Computed values

Compound & Space group & Functional & Result \\
\hline
BeBaSe2 & I-42d & HSE06 hybrid DFT & net moment 0.00 μB per atom \\
MnCoAsO6 & P42nm & DFT (PBE) & net moment 0.00 μB per atom \\
CoLi2S2 & P-4m2 & r2SCAN meta-GGA & energy of formation -0.99 eV per atom \\
Zn2CuCsSe3 & P42/mmc & HSE06 hybrid DFT & volume 25.3 Å³ per atom \\
Bi2O5Se & Cc & HSE06 hybrid DFT & calculated band gap 4.11 eV \\
VKOF3 & Amm2 & r2SCAN+rVV10 & net moment 0.00 μB per atom \\
3C-GeC & - & r2SCAN meta-GGA & energy of formation 0.37 eV per atom \\
RhSbSe & P213 & r2SCAN+D4 & energy of formation -0.65 eV per atom \\